Simulation summary

formula, space group, system, theory, result
NbSn₃S₅Se₃, Cm, at 2 GPa, LDA, density of states within about 0.4 eV of the Fermi level 0.313 states/eV per atom
Zr8Co3Cu, C222, -0.5% biaxial strain in the (010) plane, GGA-PBEsol, "density of states within about 0.4 eV of the Fermi level 1.206 states/eV per atom; energy relative to the unstrained cell 0.268 meV/atom; mean in-plane stress, positive in tension -0.521 GPa"
Nb2Mo3Se10, Cm, -2.4% biaxial strain in the (001) plane, rVV10, "density of states within about 0.4 eV of the Fermi level 0.342 states/eV per atom; energy relative to the unstrained cell 9.556 meV/atom; mean in-plane stress, positive in tension -3.126 GPa"
Y₅Ti₃N₈, R3̄m, -, HSE, density of states within about 0.4 eV of the Fermi level 0.227 states/eV per atom